transition-state theory on r2SCAN+rVV10 gives the reaction O-H* + HfCp2Cl2 → O-Hf(C5H5)2Cl* + HCl (HfCp2Cl2 = dichlorobis(cyclopentadienyl)hafnium) on Cu2O(100) slab with 5.6 bridge-bonded OH per nm² (native Cu oxide model) (in-plane cell area 1.43 nm², pressure of the gas 10 Pa) (remark: not checked against measurements) an activation energy from the local Arrhenius slope for gaseous product desorption at 250 °C of 0.34 eV, a log10(ν_des / s⁻¹) of the gaseous product at 250 °C of 15.5 and a log10 k_des (k_des in s⁻¹) for the gaseous product at 250 °C of 12.2.
transition-state theory on r2SCAN+rVV10 predicts that the reaction O-H* + GeCl4 → O-GeCl3* + HCl on amorphous SiO2 with 4.1 OH per nm² (1.45 nm² cell, gas at 10 Pa) (remark: not checked against measurements; one patch of a glass that a learned potential made; the slab has a lower form) has an activation energy from the local Arrhenius slope for gaseous product desorption at 250 °C of 0.31 eV, a log10(ν_des / s⁻¹) of the gaseous product at 250 °C of 15.3 and a log10 k_des (k_des in s⁻¹) for the gaseous product at 250 °C of 12.3.
transition-state theory on r2SCAN+rVV10 predicts that the reaction OH* + pyrrole → NC4H4* + H2O on amorphous HfO2 with 6.7 OH per nm² (1.19 nm² cell, gas at 10 Pa) (remark: not checked against measurements; one patch of a glass that a learned potential made) has an activation energy from the local Arrhenius slope for gaseous product desorption at 250 °C of 0.98 eV, a log10(ν_des / s⁻¹) of the gaseous product at 250 °C of 16.2 and a log10 k_des (k_des in s⁻¹) for the gaseous product at 250 °C of 6.8.
transition-state theory on r2SCAN+rVV10 gives the reaction [C6H6N]* + Ti(NMe2)4 → NMe2* + [C6H6N]Ti(NMe2)3 (Ti(NMe2)4 = tetrakis(dimethylamido)titanium) at a full inhibitor layer of aniline (bound by aniline + OH* → C6H6N* + H2O; 2.7 per nm²), less one molecule per cell, on amorphous TiO2 with 4.1 OH/nm² (in-plane cell area 1.46 nm², pressure of the gas 10 Pa) (remark: not checked against measurements; one patch of a glass that a learned potential made; with estimated vibrations) an activation energy from the local Arrhenius slope for gaseous product desorption at 250 °C of 1.04 eV, a log10(ν_des / s⁻¹) of the gaseous product at 250 °C of 20.3 and a log10 k_des (k_des in s⁻¹) for the gaseous product at 250 °C of 10.2.
transition-state theory on ωB97M-V//r2SCAN+rVV10 gives the reaction O-H* + HfCp2Me2 → O-Hf(C5H5)2Me* + CH4 (HfCp2Me2 = bis(cyclopentadienyl)dimethylhafnium) on amorphous Al2O3 with 7.2 OH/nm² (in-plane cell area 1.11 nm², pressure of the gas 10 Pa) (remark: not checked against measurements; one patch of a glass that a learned potential made; the slab has a lower form) an activation energy from the local Arrhenius slope for gaseous product desorption at 250 °C of 0.13 eV and a log10 k_des (k_des in s⁻¹) for the gaseous product at 250 °C of 12.7.
transition-state theory on r2SCAN+rVV10 gives the reaction CH3O3S* + H* → MeSO3H at a full inhibitor layer of methanesulfonic acid (bound by MeSO3H + NH2* → CH3SO3* + NH3; 3.4 per nm²) on amorphous Si3N4 with 4.3 NH2 and 4.3 NH per 100 Å² of surface (simulation cell cross-section 1.16 nm²) (remark: this method missed its lab check on layers' densities and losses; its edge-sharing tetrahedra may be unusually reactive; one patch of a glass that a learned potential made; the slab has a lower form) an activation energy from the local Arrhenius slope for gaseous product desorption at 250 °C of 1.06 eV, a log10(ν_des / s⁻¹) of the gaseous product at 250 °C of 17.3 and a log10 k_des (k_des in s⁻¹) for the gaseous product at 250 °C of 7.1.
transition-state theory on r2SCAN+rVV10 gives the reaction OH* + aniline → NHPh* + H2O on Si0.5Ge0.5(100), with OH on each dimer's Si and H on its Ge, on alternate sides of the row (in-plane cell area 1.22 nm², pressure of the gas 10 Pa) (remark: not checked against measurements; one random arrangement of the alloy; with estimated vibrations) an activation energy from the local Arrhenius slope for gaseous product desorption at 250 °C of 0.58 eV, a log10(ν_des / s⁻¹) of the gaseous product at 250 °C of 16.4 and a log10 k_des (k_des in s⁻¹) for the gaseous product at 250 °C of 10.8.
transition-state theory on optB88-vdW//r2SCAN+rVV10 gives the reaction C3H7O* → C3H6O + H* at a full inhibitor layer of isopropanol (bound by iPrOH → C3H7O* + ½ H2; 3.8 per nm²) on bare ruthenium(0001) (simulation cell cross-section 1.57 nm²) (remark: r2SCAN+rVV10 missed its lab check on layers' densities and losses) an activation energy from the local Arrhenius slope for gaseous product desorption at 250 °C of 0.78 eV and a log10 k_des (k_des in s⁻¹) for the gaseous product at 250 °C of 9.9.
transition-state theory on HSE06-D3(BJ)//r2SCAN+rVV10 predicts that the reaction C4H12NOSi* + H2O → C4H13NOSi + OH* at a full inhibitor layer of bis(dimethylamino)dimethylsilane (bound by SiMe2(NMe2)2 + H* → SiC4H12N* + C2H7N; 2.3 per nm²) on hydroxylated m-ZrO2(-111) surface (4.5 bridging OH/nm²) (in-plane cell area 1.33 nm², pressure of the gas 10 Pa) (remark: r2SCAN+rVV10 missed its lab check on layers' densities and losses) has an activation energy from the local Arrhenius slope for gaseous product desorption at 250 °C of 1.45 eV and a log10 k_des (k_des in s⁻¹) for the gaseous product at 250 °C of 3.9.
transition-state theory on ωB97M-V//r2SCAN+rVV10 gives the reaction RuCpEt(CO)2 → Ru(C5H5)Et(CO)* + CO (RuCpEt(CO)2 = dicarbonyl(cyclopentadienyl)(ethyl)ruthenium) on AlN(0001), with NH2 on three in four of the top Al atoms and NH3 on the rest (1.00 nm² cell, gas at 10 Pa) (remark: not checked against measurements; the polar slab has an unscreened field) an activation energy from the local Arrhenius slope for gaseous product desorption at 250 °C of 0.11 eV and a log10 k_des (k_des in s⁻¹) for the gaseous product at 250 °C of 12.5.
transition-state theory on r2SCAN+rVV10 predicts that the reaction C2H5S* + H2 → C2H6S + H* at a full inhibitor layer of diethyl sulfide (bound by Et2S → C2H5S* + C2H5*; 2.6 per nm²) on bare molybdenum(110) (in-plane cell area 1.54 nm², pressure of the gas 10 Pa) (remark: this method missed its lab check on layers' densities and losses; the reference surface relaxed to a lower form) has an activation energy from the local Arrhenius slope for gaseous product desorption at 250 °C of 1.52 eV, a log10(ν_des / s⁻¹) of the gaseous product at 250 °C of 18.0 and a log10 k_des (k_des in s⁻¹) for the gaseous product at 250 °C of 3.4.
transition-state theory on rev-vdW-DF2//r2SCAN+rVV10 predicts that the reaction O-H* + MoF6 → O-MoF5* + HF on OH-terminated disordered RuO2 layer on Ru(0001) at 3.8 OH/nm², modelling native ruthenium oxide (in-plane cell area 1.57 nm², pressure of the gas 10 Pa) (remark: not checked against measurements; its electronic state is in doubt; one patch of a glass that a learned potential made; the reference surface relaxed to a lower form) has an activation energy from the local Arrhenius slope for gaseous product desorption at 250 °C of 0.56 eV and a log10 k_des (k_des in s⁻¹) for the gaseous product at 250 °C of 10.4.
transition-state theory on r2SCAN+rVV10 gives the reaction [C4H9O3P]H* + RuCp2 → [C4H9O3P]Ru(C5H5)* + CpH (RuCp2 = bis(cyclopentadienyl)ruthenium) at a full inhibitor layer of butylphosphonic acid (bound by BuPO3H2 → PC4H10O3* + ½ H2; 5.4 per nm²), less one molecule per cell, on bare copper(111) (in-plane cell area 1.48 nm², pressure of the gas 10 Pa) (remark: not checked against measurements; the reference layer relaxed to a lower form; with estimated vibrations) an activation energy from the local Arrhenius slope for gaseous product desorption at 250 °C of 1.59 eV, a log10(ν_des / s⁻¹) of the gaseous product at 250 °C of 16.4 and a log10 k_des (k_des in s⁻¹) for the gaseous product at 250 °C of 1.2.
transition-state theory on optB88-vdW//r2SCAN+rVV10 predicts that the reaction O-H* + WF6 → O-WF5* + HF on TiN(111) covered by a complete O layer continuing the N sublattice, with H on one third of the O atoms (in-plane cell area 0.93 nm², pressure of the gas 10 Pa) (remark: not checked against measurements) has an activation energy from the local Arrhenius slope for gaseous product desorption at 250 °C of 0.20 eV and a log10 k_des (k_des in s⁻¹) for the gaseous product at 250 °C of 12.4.
transition-state theory on HSE06-D3(BJ)//r2SCAN+rVV10 predicts that the reaction Ru(tmm)(CO)3 → C7H5O3Ru* + H* (by C-H scission, and then H2O leaves to the gas, taking the surface's OH with it; Ru(tmm)(CO)3 = tricarbonyl(trimethylenemethane)ruthenium) on wurtzite CoO(0001) with 5.7 bridging OH per nm² (a model of native cobalt oxide) (in-plane cell area 1.40 nm², pressure of the gas 10 Pa) (remark: not checked against measurements; with estimated vibrations) has an activation energy from the local Arrhenius slope for gaseous product desorption at 250 °C of 1.34 eV and a log10 k_des (k_des in s⁻¹) for the gaseous product at 250 °C of 3.9.
transition-state theory on rev-vdW-DF2//r2SCAN+rVV10 gives the reaction Ru(tmm)(CO)3 → Ru(tmm)(CO)2* + CO (Ru(tmm)(CO)3 = tricarbonyl(trimethylenemethane)ruthenium) at a full inhibitor layer of acetic acid (bound by AcOH + OH* → C2H3O2* + H2O; 4.1 per nm²) on Mo native oxide, modeled as a-MoO3 with 4.1 OH/nm² (in-plane cell area 1.46 nm², pressure of the gas 10 Pa) (remark: not checked against measurements; a structure isn't fully relaxed; one patch of a glass that a learned potential made; the reference layer relaxed to a lower form; with estimated vibrations) an activation energy from the local Arrhenius slope for gaseous product desorption at 250 °C of 0.14 eV and a log10 k_des (k_des in s⁻¹) for the gaseous product at 250 °C of 12.5.
transition-state theory on ωB97M-V//r2SCAN+rVV10 gives the reaction Si-H* + HfCl4 → Si-Cl* + HfHCl3 on Si(100)-(2×1):H with one H per dimer atom (in-plane cell area 1.18 nm², pressure of the gas 10 Pa) (remark: not checked against measurements) an activation energy from the local Arrhenius slope for gaseous product desorption at 250 °C of 0.63 eV and a log10 k_des (k_des in s⁻¹) for the gaseous product at 250 °C of 11.4.
transition-state theory on r2SCAN+rVV10 gives the reaction O-H* + HfCp2Me2 → O-Hf(C5H5)2Me* + CH4 (HfCp2Me2 = bis(cyclopentadienyl)dimethylhafnium) on amorphous Ta2O5 with 4.7 OH/nm² (in-plane cell area 1.27 nm², pressure of the gas 10 Pa) (remark: not checked against measurements; one patch of a glass that a learned potential made; the slab has a lower form) an activation energy from the local Arrhenius slope for gaseous product desorption at 250 °C of 0.13 eV, a log10(ν_des / s⁻¹) of the gaseous product at 250 °C of 13.1 and a log10 k_des (k_des in s⁻¹) for the gaseous product at 250 °C of 11.8.